Computed values

Q: What does r²SCAN molecular dynamics give for the W primary knock-on atom (PKA) in WS₂ (tungsten sulfide) (2H polytype, coordination 6 to S, 150-atom box at 0 K, r2SCAN+rVV10-relaxed lattice, recoil direction about 3° from [101̄0], 65° away from a neighbour bond, impact parameter 1.4 Å relative to the W atom 2.8 Å ahead, single 35.7 eV recoil trajectory)?
A: The potential energy over the perfect crystal's (at 1055.81 fs) is 17.42 eV.

Task: estimate the HISS result for Al_Hf point defect close to the interface of amorphous HfO₂ on amorphous Al₂O₃ (1.1 Å into the amorphous HfO2 from interface 2, at a site bonded to 6 O, Fermi level at the VBM of amorphous HfO2, against fcc Al and hcp Hf) (remark: one site in one model; a hybrid's energy for a metal is a doubtful reference; not checked against measurements).
Answer: formation energy (charge 0) 4.01 eV and formation energy (charge -1) 5.53 eV

Q: What does HSE06 on r²SCAN geometries give for a Ga atom (with a share of the trapped electrons; neighbours O at 1.86, 1.91 and 1.93 Å; nearest metal Zn at 2.43 Å; 1.45 Å from the defect) at an O vacancy (charge 0; the missing O was bonded to 1 Ga and 2 Zn; nearest metals Ga at 1.4 Å, Zn at 1.5 Å, Zn at 1.8 Å, Ga at 3.3 Å and Ga at 3.4 Å) in amorphous gallium zinc oxide with an atomic Ga:Zn ratio of 1:1 (remark: such values missed their lab check; a learned potential made the glass)?
A: The quadrupole coupling C_Q of ⁷¹Ga is -23.5 MHz and the field-gradient asymmetry η is 0.33.

Q: What does harmonic transition-state theory on RPBE//rev-vdW-DF2 give for the reaction SiH3N(CH3)2* → N(CH3)2* + SiH3* on Ni/Si-terminated NiSi(111) precovered with 1.9 (EtCp) per nm² (A = 1.54 nm²) (remark: any barrier to entering the layer is left out; may be too fast, as any rise to the separated fragments isn't counted)?
A: The log10 of the reaction probability per collision from the gas (300 °C, if the layer doesn't block it) is -13.6.

Q: What does r²SCAN molecular dynamics give for the recoil ejection of HfF from the surface of rearranged form of amorphous HfO2 with F, then modified (added HF: 1.7 per nm²) (12.23 eV kick of the HfF group as a whole away from the surface along its normal, attached through 4 Hf-F and 1 Hf-O bonds, Hf 1.84 Å below the topmost atom, 1.19 nm² cell at 0 K, one trajectory, fragment = kicked atoms with any co-departing ligands, minus dropped ones) (remark: may be off, as the trajectory didn't conserve energy well; a learned potential made the glass)?
A: The rise of the departing fragment (at 16.3 fs) is 0.54 Å, the rise of the departing fragment (at 32.8 fs) is 1.01 Å, the rise of the departing fragment (at 56.8 fs) is 1.50 Å, the rise of the departing fragment (at 92.8 fs) is 2.01 Å, the rise of the departing fragment (at 127.3 fs) is 2.52 Å and the rise of the departing fragment (at 157.3 fs) is 3.02 Å.

Q: What does r²SCAN+rVV10//rev-vdW-DF2 give for O2 adsorbed on Ir(111) precovered with 1.9 (Cp) per nm² (1.61 nm² cell) (remark: the same calculation in rev-vdW-DF2 missed its lab check on clean surfaces; an adsorbed state may be short-lived; the layer has a lower arrangement that the search missed; the clean surface's cell may differ in width)?
A: The change in adsorption energy from the clean surface (positive if weaker) is -0.10 eV.

Q: What does HSE06 give for a Cd dopant on a Ga site neighboring a Cd dopant on a Ga site in GaN (gallium nitride) (spin-polarized, total moment 3 μB at charge state +1 and 2 μB at charge state 0) (remark: the spin is unsure; such energies were too low in their lab check)?
A: The vertical emission energy if radiative (electron capture at charge +1) is 2.80 eV and the vertical photoionization energy (hole release from charge +1) is 0.41 eV.

Q: What does RPBE//rev-vdW-DF2 give for the reaction Al(C2H5)* → Al* + C2H5* on Al-terminated Al3Ti(110) precovered with 10.7 C per nm² (A = 1.4 nm²) (remark: the layer has a lower arrangement that the search missed; the surface itself rearranges; may include a further rebuilding of the surface)?
A: The energy of the transition state less that on the clean surface, both relative to the gas is -1.57 eV.

Q: What does r2SCAN give for P on Si's site next to a vacancy of Si in α-quartz SiO2 (space group P3221) (net spin 1 μB at charge 0 and 0 μB at charge -1, in a metastable form at charge 0)?
A: The mass-weighted displacement ΔQ between the charge states (0/-1) is 6.93 amu^½ Å and the largest displacement of an atom between the charge states (0/-1) is 0.60 Å.

Q: What does r2SCAN give for amorphous Cu₅₀Zr₅₀ with one added Re atom (relaxation started from the biggest holes in the network, averaged over sites) (remark: a learned potential made the glass)?
A: The Bader charge of Re (at rest) is -2.01 e, the Bader volume of Re (at rest) is 26.1 Å³, the magnetic moment of Re (at rest) is 0 μB and the distance from Re to its nearest atom (at rest) is 2.52 Å.

Q: What does rev-vdW-DF2 give for an ordered monolayer of the phosphonic acid C8H19O3P (R-PO(OH)2 → RPO3H* + ½ H2, R = octyl) on Cu(110) (clean surface) (molecular coverage 3.19 nm⁻², 2 per periodic cell) (remark: this kind of calculation missed its lab check; such changes were mostly too negative; a thicker slab binds a little more weakly)?
A: The change in work function on coating is -1.14 eV.

Task: estimate the binary-encounter-Bethe (BEB) theory on Hartree-Fock orbitals with an ωB97M-V threshold result for gaseous SiCl(NMe2)2 (name: chlorobis(dimethylamido)silicon) (remark: this method missed its lab check).
Answer: peak total electron-impact ionization cross section 21.2 Å²

Q: What does r²SCAN on r²SCAN+rVV10 geometries give for an O atom (in C4H12O4Ti; bonded to C and Ti; O-C 1.40 Å, O-Ti 1.77 Å) of reacted Ti(OMe)4 (turned into C4H12ClO4Ti (with Cl from the slab, on Si)) on Cl–Si(100)(2×1) with one Si–Cl bond per dimer atom (coverage = 0.85/nm2) (remark: other products may be lower)?
A: The Bader charge of O (ground state) is -1.12 e, the Bader charge of O (with the core hole, counting its charge) is -0.68 e and the adsorbate's gain of Bader electrons with the core hole (which overstates the charge transfer) is 0.20.

Task: estimate the r²SCAN on HSE06 geometries result for a C dopant on a N site neighboring a Si antisite on the N site in beta-Si₃N₄ (charge -1, spin 1/2, on the N site with 3 Si at a mean 1.73 Å and the N site with 3 Si at a mean 1.73 Å, about C1 symmetry, nucleus: Si with 3 N at 1.73 to 1.76 Å and 1 Si at 2.11 Å, with the most spin) (remark: this charge is never the stable one; the isotropic part lacks core polarization).
Answer: isotropic ²⁹Si hyperfine coupling a -100 MHz and axial ²⁹Si hyperfine coupling b (A∥ = a + 2b) -12.7 MHz

Task: estimate the r²SCAN with HSE06 band edges result for Fe in an interstitial position in ordered ZnSe₀.₂₅S₀.₇₅ (space group P4̄3m) (ordered alloy, at the chemical-potential limit that minimizes the defect formation energy, μ_Fe = 0 eV referenced to the element) (remark: a lower state may be missing; an unsure finite-size correction; not checked against measurements).
Answer: formation energy with Fermi level at valence band top (charge +3) -0.41 eV

Q: What does r²SCAN-D4//ωB97X-D3(BJ) give for gas-phase ligand exchange between SiF₄ and SiCl₄ to form SiClF₃ and SiCl₃F (remark: not checked against measurements)?
A: The reaction enthalpy at 298 K is 1.3 kJ/mol.

Task: estimate the rev-vdW-DF2 result for SiH₃SiH₂ adsorbed on an IrSi(011) slab (axes b < a < c), Si-terminated and precovered with 7.6 Si per nm² (A = 1.57 nm²) (remark: this method missed its lab check on clean surfaces).
Answer: formation energy (against SiH4(g) and H2(g)) -0.86 eV

Q: What does HSE06 give for a La dopant on a Zr site neighboring a vacant O site in ordered Hf₀.₅Zr₀.₅O₂ (space group Pc) (1Hf+2Zr-coordinated O site (mean 2.11 Å), net spin polarization 0 μB in the +1 charge state and 1 μB in the 0 charge state) (remark: the host also self-traps holes; such energies were too low in their lab check)?
A: The vertical emission energy if radiative (hole capture at charge 0) is 2.84 eV and the vertical photoionization energy (hole release from charge +1) is 5.07 eV.

Q: What does r2SCAN give for an O atom (bonded to 3 Ga; 3.00 Å from the defect) at an O vacancy holding one H (charge +1; as H on metal; the missing O was bonded to 2 Ga and 1 Zn; nearest metals Ga at 1.8 Å, Ga at 1.9 Å, Zn at 2.2 Å, Ga at 2.9 Å and Zn at 3.4 Å) in amorphous In-Ga-Zn oxide (In:Ga:Zn = 1:3:2) (remark: such values missed their lab check; a learned potential made the glass)?
A: The quadrupole coupling C_Q of ¹⁷O is 5.90 MHz and the field-gradient asymmetry η is 0.38.

Task: estimate the RPBE on r²SCAN geometries result for amorphous Ru₈₀P₂₀ with one added Sb atom (relaxation started from the biggest holes in the network, averaged over sites) (remark: not checked against measurements; a learned potential made the glass).
Answer: solution energy (against bulk Sb) 0.95 eV

Task: estimate the ωB97M-V/C-PCM//B3LYP-D4 result for Si–Si bond scission by aqueous HF₂⁻ in SiF₃-Si(SiH₃)₂GeH₃ (SiGe cluster model) (3 additional explicit water molecules, 1 M etchant, associative mechanism) (remark: this method missed its lab check).
Answer: Gibbs energy barrier at 25 °C (largest rise from the reactants or any minimum reached first) 40.2 kJ/mol and log10 of the Eyring rate per bond in s⁻¹ (25 °C, 1 mol/L of etchant) 5.7

Q: What does r²SCAN ΔSCF give for a hydroxyl's O at interstitial H (charge +1) in non-crystalline In–Ga–Zn oxide with [In]:[Ga]:[Zn] = 5:1:3 (remark: a learned potential made the glass; some sites aren't minima in HSE06; some sites include a lasting rearrangement of the glass)?
A: The scatter (1σ) of the core-level O 1s binding-energy shift (over 25 sites) is 0.37 eV.

Task: estimate the HSE06 result for Ni in an interstitial position in ordered AlSb₀.₅As₀.₅ (space group P4̄m2) (atomically ordered alloy) (remark: a lower state may be missing; this method missed its lab check on levels).
Answer: emission width at 300 K (electron capture at charge +1) 0.27 eV

Q: What does PBEsol give for randomly placed interstitial C atoms in CoAl (space group Pm-3m) (6.1 per 100 lattice sites, begun with parallel moments) (remark: not fully relaxed)?
A: The mean size of an atom's magnetic moment is 0.14 μB and the largest size of an atom's magnetic moment is 0.70 μB.

Q: What does PBEsol on r²SCAN+rVV10 geometries give for indium- and fluorine-doped TiO₂ anatase (1 In in place of titanium and 1 F in place of oxygen in 16 formula units) (minimum-energy arrangement among those tried, cell and ions relaxed to zero stress, Pmm2, a ≤ b along the undistorted anatase axes) (remark: not checked against measurements)?
A: The mean Born effective charge of Ti along a is 6.29 e, the mean Born effective charge of Ti along b is 6.48 e, the mean Born effective charge of Ti along c is 5.60 e, the mean Born effective charge of In along a is 3.60 e, the mean Born effective charge of In along b is 3.87 e and the mean Born effective charge of In along c is 3.94 e.

Task: estimate the r2SCAN result for a Hf dopant on an Y site neighboring H in an interstitial position in bixbyite Y₂O₃ (charge -1, C1 symmetry, local vibrational mode: the 2nd highest of 3).
Answer: harmonic wavenumber 1111 cm-1 and harmonic wavenumber (D in place of the defect's H) 799 cm-1

Task: estimate the RPBE//rev-vdW-DF2 result for HI on RuAl(100) with Al termination and an O precoverage of 13.0 per nm² (A = 1.07 nm²) (remark: the same calculation in rev-vdW-DF2 missed its lab check on clean surfaces; the surface itself rearranges; the layer rearranges into a lower form than its reference; the layer has a lower arrangement that the search missed; may include a further rebuilding of the surface).
Answer: adsorption energy (negative if bound) 0.08 eV and change in adsorption energy from the clean surface (positive if weaker) 0.11 eV

Q: What does TASK on r²SCAN geometries give for substitutionally Nb-doped MgZnO₂ (Pmc21, 6.25% of Mg sites, 1.3×10²¹ cm⁻³) (ordered alloy, periodic dopants in charge state q = 0, undoped lattice parameters from r2SCAN, w/o SOC) (remark: not checked against measurements)?
A: The shift of the valence band edge on doping (aligned at the host's cores) is -0.055 eV, the spectral weight kept by the valence band edge is 93 %, the share of the valence band edge on Nb is 0.3 %, the spin splitting of the valence band edge (minority minus majority) is 0.007 eV, the shift of the conduction band edge on doping (aligned at the host's cores) is -0.152 eV and the spectral weight kept by the conduction band edge is 95 %.

Task: estimate the HSE06 result for a C substitutional neighboring F in an interstitial position in Ge (at the measured lattice, charge +1, Cs symmetry, local vibrational mode: the 2nd highest of 4).
Answer: harmonic wavenumber (64-site cell, one k-point) 563 cm-1

Task: estimate the rev-vdW-DF2 result for the surface reaction MoF₅(ads) + Zn(ads) → MoF₄(ads) + ZnF(ads) on Mo(110) bearing 14.3 preadsorbed Zn per nm² (A = 1.12 nm²) (remark: the saddle has no imaginary mode on a rigid slab; the barrier may be too low, as DFT didn't follow the whole path; DFT didn't follow the whole path).
Answer: Mo-F distance in the transition state (breaking bond) 2.17 Å, F-Zn distance in the transition state (forming bond) 2.27 Å and net Bader charge on the adsorbate in the transition state -1.23 e

Task: estimate the r²SCAN+rVV10 result for the ligand transfer F* + Si(CH3)3(OCH3) → OCH3* + SiF(CH3)3, which hands OCH3 to a top Al atom (originally bonded to 3 O and 3 F) on fluorinated α-Al₂O₃(0001) with 15.3 F/nm² (cell area 1.37 nm²) (remark: a surface atom is also pulled from its site; the product has a lower form).
Answer: length of the new O-Al bond in the product 1.64 Å

Q: What does harmonic transition-state theory on rev-vdW-DF2 give for the reaction Ru(C2H5)Cp(CO)2* + O* → Ru(C2H5)(CO)2* + cyclo[CH(O)CHCHCHCH]* on Ru(0001) precovered with 7.5 O per nm² (1.59 nm² cell) (remark: this method missed its lab check on clean surfaces' barriers; an adsorbed state may be short-lived; the barrier may be far too high, as the path may not begin at the reactant's lowest pose; the barrier may be too low, as DFT didn't follow the whole path; DFT didn't follow the whole path; may be too fast, as any rise to the separated fragments isn't counted)?
A: The log10 of the forward rate constant in s⁻¹ (200 °C, per site at unit coverages) is -17.4, the log10 of the forward rate constant in s⁻¹ (300 °C, per site at unit coverages) is -11.9 and the log10 of the forward rate constant in s⁻¹ (400 °C, per site at unit coverages) is -7.9.